Computed values

| crystal | space group | case | functional | closest rhodium–oxygen distance, charge state 0 [Å] | off-centre displacement of the Rh atom at charge 0 [Å] |
|---|---|---|---|---|---|
| indium gallium zinc oxide | R3m, rhombohedral | Rh_In | DD-RSH-CAM | 2.07 | 0.01 |